Calculated properties

Formula & Space group & System & Theory & Remark & Calculated band gap [eV] \\
\hline
K₂NaZnF₆ & - & (110) thin film, ~9 Å thick, outermost F replaced by Br & HSE03 & - & 0.00 \\
CaMgGe & Pnma & (100) surface, 11.1 Å film & HSE03+SOC & - & 0.30 \\
SrCF & C2/m & (010) surface, 6.1 Å film & HSE06 hybrid DFT & - & 4.32 \\
Cs₂RuO₂Cl₄(100) surface & I4/mmm & 14.5 Å thin film & HISS+SOC & - & 3.74 \\
MoWNi8 & P2/m & - & HSE06 hybrid DFT & doubtful: the cell isn't fully relaxed & 0.00 \\
BaSrTe2 & R3m & (11-20) surface, 4.7 Å film & HISS & - & 2.76 \\
SrCrMn₂F₈ & Cmmm & - & PBEsol+DMFT & not the ground state & 4.13 \\
Li₂SrAg₂P₂(101̄1) surface & R3̄m & 7.4 Å thin film & rev-vdW-DF2 & - & 0.20 \\